DFT results

r²SCAN predicts that AlKO₄Sn (I4̄, #82) has a lowest q = 0 optical phonon frequency ν_opt (minus sign if imaginary) of 97.54 1/cm, an ε∞ (isotropic average) of 2.606, a long-wavelength index of refraction (isotropic average) of 1.614 and a signed birefringence (nε − nω) of -0.011.
r²SCAN gives CSi₅Y₈ (I4̄, #82) (ε_biax = +2.4% in the (001) plane, all other strains zero) a lowest q = 0 optical phonon frequency ν_opt (minus sign if imaginary) of 42.50 1/cm.